Compound  Symmetry  System  Method  Remark  Result
bare AlN(10-10)  -  reaction N2H4 → NHNH2* + H* (dissociative adsorption), 0.93 nm² cell  r²SCAN+rVV10  -  zero-point energy correction to the activation energy from the adsorbed state -0.11 eV; change in the transition-state energy on including ZPE, versus separated reactants -0.04 eV; ZPE contribution to the adsorption energy of the precursor state before reaction 0.07 eV; ZPE correction to the reaction energy, separated reactants → product 0.05 eV
CH4 adsorbed on 4H-SiC(000-1), with one H on each top C atom  -  coverage 1.02 per nm², intact  r²SCAN+rVV10  not checked against measurements  electronic adsorption energy ΔE_ads, exothermic negative -0.11 eV
ZrSi2  #63  randomly distributed Si_Zr substitutional defects, 11.8 per 100 lattice sites, or 35% of the Zr sites  PBEsol  the lattice partly rebuilt itself on relaxing; not fully relaxed  mass per unit volume 4.24 g/cm3; (V − V_perfect)/V_perfect at equal number of lattice sites (uncertainty ≥ 0.5 pp) 0.1 %
m-ZrO2  -  interstitial C (C_i), net spin 1 μB at charge -3 and 0 μB at charge -4, in a metastable form at charge -3  HSE06  one charge is never the lowest (negative U); the same atoms are lower as another defect; such values missed their lab check  Franck–Condon shift dFC in charge state -3, from the geometry of charge state -4 1.29 eV; S (q = -3, from the q = -4 geometry) 53; effective harmonic phonon energy of the q = -3 potential energy curve in the -3/-4 configuration coordinate diagram 20 meV; Franck–Condon shift dFC in charge state -4, from the geometry of charge state -3 1.34 eV; S (q = -4, from the q = -3 geometry) 49; effective harmonic phonon energy of the q = -4 potential energy curve in the -3/-4 configuration coordinate diagram 23 meV
SiO2(101) (α-cristobalite, 4.9 single silanols/nm²)  -  band of the antisymmetric C-H stretch of CH3 bonded to Si (6 modes per cell) at the reacting site before the step O-SiMe3* + HfCl4 → O-HfCl3* + SiMe3Cl (earlier: SiMe3(NMe2) binds at O-H and loses NMe2 as HNMe2), 1.6 nm² cell  rev-vdW-DF2  such values missed their lab check in r2SCAN+rVV10  intensity-weighted mean harmonic frequency 3010 cm^-1
reaction of the [Ce(C6H4O2)(H2O)7]⁺ cation with the C6H4O2²⁻ dianion in water to produce [Ce(C6H4O2)2(H2O)4]⁻ plus 3 H2O  -  ligand, in any protonation state: catecholate  ωB97M-V/C-PCM//B3LYP-D4 with no outer waters  the same calculation in ωB97M-V/SMD missed its lab check  lg K for complex formation at 25 °C 26.1
cubic BAs  -  defect pair of a vacant B site and As-site Si (Va_B–Si_As), charge -2, atom: B with 1 Si at 2.02 Å and 3 As at 2.07 to 2.10 Å, 2.0 Å from the defect  r²SCAN ΔSCF  such values missed their lab check, which had only other elements; one k-point can split like atoms by about 0.3 eV  B 1s BE shift vs. pristine crystal -1.20 eV; initial-state contribution to the B 1s core-level shift relative to the perfect crystal -1.22 eV; final-state relaxation contribution to the B 1s BE shift from the perfect-lattice value 0.02 eV
sixfold-coordinated site on the α-AlF3 (01-12) surface  -  reaction Al* + 3 F* + 3 NH3(g) → Al vacancy + Al(NH2)3(g) + 3 HF(g) at a top Al atom (originally bonded to 6 F), 1.92 nm² cell  r²SCAN+rVV10  this method missed its lab check on which materials etch  total reaction energy per atom removed 8.82 eV
Zn2SnO4 (P4122) with Sb on 25% of the Sn sites (3.1×10²¹ cm⁻³)  -  periodic array of neutral dopants, at the undoped r2SCAN lattice, no spin-orbit coupling  TASK on r²SCAN geometries  not checked against measurements  doping-induced shift of the lowest VBM-derived level -0.225 eV; spectral weight of the lowest VBM-derived level 20 %; energy of the second-lowest VBM-derived level in the doped crystal relative to the undoped VBM -0.054 eV; spectral weight of the second-lowest VBM-derived level 46 %; doping-induced shift of the third-lowest level into which the valence band edge splits 0.003 eV; spectral weight of the third-lowest split valence-band-edge level 33 %
bare Ir(111)  -  band of the skeletal bend at C bonded to three C (mixed with the skeletal bend at CH bonded to two C and Ir; skeletal bend at CH bonded to two C and Pt; one mode per cell) at the reacting site after the step Pt(MeCp)Me3 → Pt(MeCp)Me2* + Me*, 1.0 nm² cell  PBEsol  not checked against measurements; other bonds also changed, which the equation doesn't show; the product may have lower forms  IIR per cell (E ⊥ surface) 0.2 km/mol
amorphous-phase GaF3  -  ligand transfer F* + Sn(acac)2 → acac* + SnF(acac), which hands acac to a top Ga atom (originally bonded to 5 F), 1.39 nm² cell  HSE06-D3(BJ)//r²SCAN+rVV10  r2SCAN+rVV10 missed its lab check on barriers; a lower path may exist; one site of one small amorphous model  reaction barrier with respect to the adsorbed reactant 0.73 eV; ETS − E_separated reactants -0.94 eV; backward barrier from the adsorbed product state 1.19 eV
an extra Ti atom in amorphous Ni50Ta50  -  relaxed from the largest voids, mean over sites  RPBE on r²SCAN geometries  not checked against measurements; a learned potential made the glass  incorporation energy with respect to bulk Ti 0.23 eV; insertion energy at the transition state of the easiest hop, with respect to bulk Ti 1.63 eV
amorphous InGaZnO_x (In/Ga/Zn molar ratio 1/3/2)  -  Zn atom (neighbours O at 1.95, 1.97, 1.98 and 2.13 Å; nearest metal Ga at 2.95 Å; 2.15 Å from the defect) at interstitial H (charge +1; as a hydroxyl; nearest metals Zn at 2.2 Å, Zn at 2.4 Å, In at 2.6 Å, Zn at 2.6 Å and Ga at 2.9 Å)  r2SCAN  not checked against measurements; a learned potential made the glass; without the cell's charged background, about 0.2 eV higher per unit of positive charge; with the core hole its sign may differ  Zn 1s binding energy shift in the initial-state approximation, relative to the Zn mean in the pristine film 0.34 eV; defect-induced initial-state shift in the Zn 1s binding energy of the same atom 0.40 eV
CpRh(CO)2/purge/O3/purge/H2/purge sequence for thermal ALD of Rh on Rh(100)  -  doses: 10 Pa for 2 s then 100 Pa for 10 s then 100 Pa for 10 s, with 5 s purges  a mean-field microkinetic model on optB88-vdW//rev-vdW-DF2 (worse than guessing on published processes)  this model missed its lab check; the precursor already loosens a ligand as it lands; the model has no sink for the precursor's carbon, so any that stays limits growth; saturation is unsure, as dense layers rebuild the surface  lowest deposition temperature within the ALD window, scanned from 50 to 400 °C 125 °C
amorphous InGaZnO_x (In/Ga/Zn molar ratio 1/3/6)  -  O atom (bonded to 1 In and 3 Zn; 2.65 Å from the defect) at an O vacancy holding two H (charge +2; as one H on metal and a hydroxyl; the missing O was bonded to 3 In and 1 Zn; nearest metals In at 2.2 Å, In at 2.4 Å, Zn at 2.5 Å, In at 3.1 Å and In at 3.2 Å)  r2SCAN  not checked against measurements; a learned potential made the glass; without the cell's charged background, about 0.2 eV higher per unit of positive charge; with the core hole its sign may differ  O 1s binding energy shift in the initial-state approximation, relative to the O mean in the pristine film 0.58 eV; defect-induced initial-state shift in the O 1s binding energy of the same atom 0.30 eV
reaction Pt(CH3)3(Cp)* → Pt(CH3)2(Cp)* + CH3* on Si-terminated PtSi(011) (axes b < a < c) precovered with 2.5 H per nm²  -  1.58 nm² cell  RPBE//rev-vdW-DF2  any barrier to entering the layer is left out; only an estimate, as no saddle converged  apparent activation barrier, referenced to the gas-phase reactant 0.82 eV
protonolysis of SiH2(N(CH3)2)(OH) by H2O in the gas phase, yielding SiH(N(CH3)2)(OH)2 and H2  -  -  transition-state theory with Eckart tunneling on PBE0-D3(BJ)//ωB97X-D3(BJ)  the same calculation in ωB97M-V missed its lab check on rates  log10 of the bimolecular rate constant in cm³/(molecule·s) at 100 °C (high-pressure limit) -29.5; log10 of the bimolecular rate constant in cm³/(molecule·s) at 200 °C (high-pressure limit) -26.4; log10 of the bimolecular rate constant in cm³/(molecule·s) at 300 °C (high-pressure limit) -24.3; log10 of the bimolecular rate constant in cm³/(molecule·s) at 400 °C (high-pressure limit) -22.7
monoclinic HfO2  #14  defect pair of Hf-site Ti and O-site C (Ti_Hf–C_O), charge +1, spin 1/2, on the O site with 3 Hf at a mean 2.08 Å, about C1 symmetry, nucleus: Hf with 6 O at 2.04 to 2.24 Å and 1 C at 2.36 Å, 2.36 Å from the atom with the most spin  HSE06  this charge is never the stable one  Voronoi atomic spin population ρ 0.013 electrons; p contribution to the site's PAW-sphere spin magnetisation 0.001 electrons; atomic d spin population ρd (PAW sphere) 0.005 electrons
single Mn adatom on 1.5%-biaxially-tensile-strained graphene  -  -  transition-state theory on PBEsol with r²SCAN+rVV10's prefactor  the same calculation in r2SCAN+rVV10 missed its lab check on barriers; a closer site of lower spin may have been missed; only a scale, as the barrier is under 3 kT  k_hop per path along the easiest direction (T = 250 °C) 2.4e+11 s⁻¹; k_hop per path along the easiest direction (T = 400 °C) 4.4e+11 s⁻¹
amorphous InGaZnO_x (In/Ga/Zn molar ratio 1/1/2)  -  In atom (bonded to 4 O; 2.62 Å from the defect) at interstitial H (charge +1; as a hydroxyl; nearest metals Ga at 2.5 Å, In at 2.6 Å, In at 2.7 Å, Ga at 2.9 Å and Zn at 3.0 Å)  HSE06 on r²SCAN geometries  such values missed their lab check, which had only other elements; a learned potential made the glass  ¹¹⁵In quadrupolar coupling constant C_Q -282 MHz
outward diffusion of P at the Si/Ti-terminated Ti5Si3(0001) surface  -  2.1 P atoms/nm², from its most stable site up to 2.15 Å deep to that on the surface  BEEF-vdW on rescaled rev-vdW-DF2 geometries  not checked against measurements  effective barrier for the overall process, ZPE not included 2.74 eV
amorphous InGaZnO_x (In/Ga/Zn molar ratio 1/4/1)  -  O atom (bonded to 2 In, 1 Ga and 1 Zn; 2.52 Å from the defect) at an O vacancy holding one H (charge -1; as H on metal; the missing O was bonded to 1 In and 2 Ga; nearest metals In at 1.7 Å, Ga at 1.9 Å, Ga at 1.9 Å, Ga at 3.2 Å and Ga at 3.6 Å)  r2SCAN  such values missed their lab check; a learned potential made the glass; metals trap two of the electrons, and in HSE06 such forms are almost never as stable as charge +1  electric quadrupole coupling constant C_Q of the O-17 nucleus -2.78 MHz; ηQ 0.89
reaction Ti(cyclo[CCHCHCHCH])(Cp)* → Ti(Cp)* + cyclo[CCHCHCHCH]* on N/Ti-terminated TiN(100)  -  -  harmonic transition-state theory on rev-vdW-DF2  this method missed its lab check on barriers  base-10 logarithm of the forward reaction rate constant in s⁻¹ at 200 °C -3.5; base-10 logarithm of the forward reaction rate constant in s⁻¹ at 300 °C -0.5; base-10 logarithm of the forward reaction rate constant in s⁻¹ at 400 °C 1.6; log10 of the reverse rate constant in s⁻¹ at 300 °C, per site at unit coverages 12.6
aqueous reaction C2H8O2Si2 (SMILES C[Si]1(C)O[SiH2]O1) + HF → SiF(CH3)2(OSiH2OH)  -  undissociated molecules at 1 mol/L in pure water, no explicit solvent  LC-ωPBE-D3(BJ)/SMD//B3LYP-D4  checked against only a few measurements; the continuum hydrates HF too weakly  Gibbs free energy change for the reaction at 25 °C -116.0 kJ/mol